First-principles data

Formula & Case & Theory & Remark & Result \\
\hline
clean Mo(110) surface & S atom (bonded to H and C, and to 2 Mo of the surface) of intact adsorbed BuSH, coverage 0.89 per nm² & PBEsol ΔSCF on r2SCAN+rVV10 geometries & not checked against measurements; at best metastable, as a reacted form is lower & core-level S 2p3/2 binding-energy shift (relative to S bonded to H and C in gaseous BuSH, after adding the adsorbate-free surface's work function) -0.36 eV \\
bare Ru(0001) & S atom (in CH3S; bonded to C, and to 3 Ru of the surface) of reacted MeSH (split into CH3S (on Ru) and H (on Ru)), coverage 0.99 per nm² & PBEsol ΔSCF on r2SCAN+rVV10 geometries & not checked against measurements; other products may be lower & core-level S 2p3/2 binding-energy shift (relative to S bonded to H and C in gaseous MeSH, after adding the adsorbate-free surface's work function) -1.33 eV \\